Simulation summary

r²SCAN gives Ti3PtSi4 (space group Pm) (-3% uniaxial strain along [001]) a unit-cell edge length a of 4.965 Å, a lattice parameter b of 3.754 Å, a cell parameter along the c axis of 6.264 Å, a crystal density of 6.418 g/cm^3, a mean nearest-neighbour distance of 2.476 Å and a shortest bond length from Ti to its first coordination sphere of 2.504 Å.